{"formula": "2H-aluminium nitride", "case": "C atom occupying a N lattice site complexed with a Ga atom occupying an Al lattice site, charge +1, spin 1, about C1 symmetry, nucleus: Al with 3 N at 1.85 to 1.89 Å and 1 C at 1.98 Å, 1.98 Å from the atom with the most spin", "xc": "r2SCAN on HSE06 geometries", "remark": "the isotropic part lacks core polarization", "isotropic ²⁷Al hyperfine coupling a [MHz]": -21.1, "axial ²⁷Al hyperfine coupling b (A∥ = a + 2b) [MHz]": 1.88}
{"formula": "alpha-aluminum(III) oxide", "sg": "No. 167", "case": "Ge atom occupying an Al lattice site complexed with a Zn atom occupying an Al lattice site, charge -1, spin 1/2, about C3 symmetry, nucleus: Al with 6 O at 1.83 to 1.99 Å, 2.82 Å from the atom with the most spin, mean of 3 alike", "xc": "r2SCAN on HSE06 geometries", "remark": "this charge is never the stable one; the isotropic part lacks core polarization", "isotropic ²⁷Al hyperfine coupling a [MHz]": -4.02, "axial ²⁷Al hyperfine coupling b (A∥ = a + 2b) [MHz]": 0.48}